Simulation summary

Crystal & Symmetry & Method & Remark & Highest phonon frequency as q → 0 including the nonanalytic term [cm^-1] \\
\hline
Be & P63/mmc & optB88-vdW & the same as without the splitting, since it has no polar mode & 680 \\